Computed values

At the r2SCAN+rVV10 level, the reaction Mg-O + HCl → Mg-Cl + H-O of one molecule with one Mg-O bond in amorphous MgSiO3 (at one 2.35 Å bond picked as typical, with the attacked Mg bonded to 6 O, and the leaving O to 1 Si and 3 Mg at angles of 79°, 113° and 126° to the bond, in the product) (remark: a learned potential made the glass; other bonds change too; the molecule splits at another bond first) shows a Bader charge of the attacked Mg of 1.69 e, a Bader charge of the leaving O of -1.47 e, a Bader charge of the molecule's Cl of -0.82 e and a Bader charge of the transferred H of 0.64 e.